DFT results

r²SCAN molecular dynamics gives the S recoil in MoS$_2$ (2H polytype, bonded to 3 Mo, 150-atom cell at 0 K, at r2SCAN+rVV10's lattice, kicked along [-0.11 -0.89 1 -0.55], 104° from pointing at a bonded neighbour, on a line that passes 1.1 Å from the S atom 4.7 Å ahead, one trajectory after a recoil of 14.3 eV) a potential energy over the perfect crystal's (at 443.9 fs) of 8.94 eV.